First-principles data

We ran r²SCAN on the 193Ir Mössbauer spectrum of Ir3PtB3 (R-3) and found that its Ir quadrupole splitting is 2.18 mm/s, its electric field gradient Vzz at Ir is 13.3 ×10²¹ V/m² and its asymmetry parameter η of the Ir EFG tensor is 0.61.

When the 197Au Mössbauer spectrum of Ca2Au2Sn (P4/mbm) is calculated with r²SCAN, the Au quadrupole splitting is 2.94 mm/s, the electric field gradient Vzz at Au is 27.7 ×10²¹ V/m² and the asymmetry parameter η of the Au EFG tensor is 0.10.

We ran r²SCAN on iridium-193 Mössbauer spectra of V2IrGa (#71) and found that its Ir quadrupole splitting is 5.08 mm/s, its electric field gradient Vzz at Ir is 32.1 ×10²¹ V/m² and its asymmetry parameter η of the Ir EFG tensor is 0.39.

We ran r²SCAN on iridium-193 Mössbauer spectra of IrIn5 (#51) and found that its Ir quadrupole splitting is -1.21 mm/s, its electric field gradient Vzz at Ir is -7.40 ×10²¹ V/m² and its asymmetry parameter η of the Ir EFG tensor is 0.61.

When iridium-193 Mössbauer spectra of IrPtZn2 (#123) is calculated with r²SCAN, the Ir quadrupole splitting is 0.73 mm/s, the electric field gradient Vzz at Ir is 4.74 ×10²¹ V/m² and the asymmetry parameter η of the Ir EFG tensor is 0.00.

When the 197Au Mössbauer spectrum of Y3Mg3Pt2Au (P-62m) is calculated with r²SCAN, the Au quadrupole splitting is 0.88 mm/s, the electric field gradient Vzz at Au is 8.29 ×10²¹ V/m² and the asymmetry parameter η of the Au EFG tensor is 0.00.

We ran r²SCAN on gold-197 Mössbauer spectra of Ag4Au2In3 (#2) and found that its Au quadrupole splitting is -0.45 mm/s, its electric field gradient Vzz at Au is -4.16 ×10²¹ V/m² and its asymmetry parameter η of the Au EFG tensor is 0.34.

When gold-197 Mössbauer spectra of HfTiAu (#129) is calculated with r²SCAN, the Au quadrupole splitting is -1.99 mm/s, the electric field gradient Vzz at Au is -18.8 ×10²¹ V/m² and the asymmetry parameter η of the Au EFG tensor is 0.00.

When gold-197 Mössbauer spectra of hcp gold is calculated with r²SCAN, the Au quadrupole splitting is 0.18 mm/s, the electric field gradient Vzz at Au is 1.74 ×10²¹ V/m² and the asymmetry parameter η of the Au EFG tensor is 0.00.

When gold-197 Mössbauer spectra of Rb6Au2OBr2 (#12) is calculated with r2SCAN+rVV10, the Au quadrupole splitting is -0.27 mm/s, the electric field gradient Vzz at Au is -2.56 ×10²¹ V/m² and the asymmetry parameter η of the Au EFG tensor is 0.03.

We ran r²SCAN on the 193Ir Mössbauer spectrum of Ca2RhIr2 (Immm) and found that its Ir quadrupole splitting is -2.73 mm/s, its electric field gradient Vzz at Ir is -17.6 ×10²¹ V/m² and its asymmetry parameter η of the Ir EFG tensor is 0.15.

We ran r²SCAN on the 193Ir Mössbauer spectrum of MnIrPd6 (Fm-3m) and found that its Ir quadrupole splitting is -0.07 mm/s.

When gold-197 Mössbauer spectra of RuAuSb6 (#12) is calculated with r2SCAN+rVV10, the Au quadrupole splitting is -0.14 mm/s, the electric field gradient Vzz at Au is -1.28 ×10²¹ V/m² and the asymmetry parameter η of the Au EFG tensor is 0.60.

When gold-197 Mössbauer spectra of PdAg4Au (#12) is calculated with r²SCAN, the Au quadrupole splitting is -0.90 mm/s, the electric field gradient Vzz at Au is -8.44 ×10²¹ V/m² and the asymmetry parameter η of the Au EFG tensor is 0.19.

We ran r²SCAN on iridium-193 Mössbauer spectra of RbCoIrS3 (#11) and found that its Ir quadrupole splitting is 0.74 mm/s, its electric field gradient Vzz at Ir is 4.22 ×10²¹ V/m² and its asymmetry parameter η of the Ir EFG tensor is 0.91.

We ran r²SCAN on gold-197 Mössbauer spectra of YAuGa (#44) and found that its Au quadrupole splitting is 3.93 mm/s, its electric field gradient Vzz at Au is 37.0 ×10²¹ V/m² and its asymmetry parameter η of the Au EFG tensor is 0.09.

We ran r²SCAN on gold-197 Mössbauer spectra of Pd4AuSn (#12) and found that its Au quadrupole splitting is 1.29 mm/s, its electric field gradient Vzz at Au is 12.1 ×10²¹ V/m² and its asymmetry parameter η of the Au EFG tensor is 0.16.

We ran r²SCAN on iridium-193 Mössbauer spectra of Mg2IrSi2 (#127) and found that its Ir quadrupole splitting is 6.22 mm/s, its electric field gradient Vzz at Ir is 40.4 ×10²¹ V/m² and its asymmetry parameter η of the Ir EFG tensor is 0.00.

We ran r²SCAN on iridium-193 Mössbauer spectra of Rh4Ir2Pd (#166) and found that its Ir quadrupole splitting is 0.61 mm/s, its electric field gradient Vzz at Ir is 3.93 ×10²¹ V/m² and its asymmetry parameter η of the Ir EFG tensor is 0.00.

We ran r²SCAN on gold-197 Mössbauer spectra of Ag2AuAl (#12) and found that its Au quadrupole splitting is -0.90 mm/s, its electric field gradient Vzz at Au is -8.46 ×10²¹ V/m² and its asymmetry parameter η of the Au EFG tensor is 0.06.

When iridium-193 Mössbauer spectra of Mg8Rh2Ir (#12) is calculated with r²SCAN, the Ir quadrupole splitting is -1.63 mm/s, the electric field gradient Vzz at Ir is -10.5 ×10²¹ V/m² and the asymmetry parameter η of the Ir EFG tensor is 0.24.

We ran r²SCAN on iridium-193 Mössbauer spectra of MgIrCu (#74) and found that its Ir quadrupole splitting is -4.12 mm/s, its electric field gradient Vzz at Ir is -26.6 ×10²¹ V/m² and its asymmetry parameter η of the Ir EFG tensor is 0.11.

We ran r²SCAN on the 197Au Mössbauer spectrum of La2PtAu (P21/m) and found that its Au quadrupole splitting is 2.30 mm/s, its electric field gradient Vzz at Au is 21.0 ×10²¹ V/m² and its asymmetry parameter η of the Au EFG tensor is 0.44.

When iridium-193 Mössbauer spectra of NiIrZn (#12) is calculated with r²SCAN, the Ir quadrupole splitting is -0.59 mm/s, the electric field gradient Vzz at Ir is -3.45 ×10²¹ V/m² and the asymmetry parameter η of the Ir EFG tensor is 0.84.